Simulation summary

YSc4AlInN7 [Cm] by DFT (PBE) (remark: doubtful: it includes the strain energy of another functional's geometry) -> formation energy referenced to the Cm phases of YSc4In2N7 and YSc4Al2N7 10.55 meV/atom